DFT results

compound & case & method & d_min(Zr–H) [Å] & Zr–Cl separation [Å] \\
\hline
gaseous ZrH3Cl⁺ & doublet, rearranged, cation of: chlorotrihydridozirconium & ωB97X-D3(BJ) & 1.796 & 2.251 \\